Computed values

[r²SCAN] half-Heusler SnAuTm: magnetic moment per atom = 0.6 μB/atom
[GGA-PBEsol] orthorhombic NbW2TiO8 in Cmm2, no. 35: density of states within about 0.4 eV of the Fermi energy = 0.380 states/eV per atom, Voigt–Reuss–Hill shear modulus = 107.6 GPa, Hill-averaged Young's modulus = 285.0 GPa, ν (Hill average) = 0.325, v_L (polycrystal) = 7.207 km s⁻¹, polycrystalline shear wave velocity = 3.673 km s⁻¹
[LDA+U] cubic NiCdCs2F6 in Fm-3m, no. 225 (remark: not the ground state): highest spin moment of any atom = 1.777 μB
[SevenNet-l3i5 (machine-learned potential)] tetragonal AlGaBeSe4 in I-4, no. 82, neutral beryllium monovacancy (V_{Be}), 56-atom simulation cell, with respect to the elemental phases: defect formation energy = 2.5 eV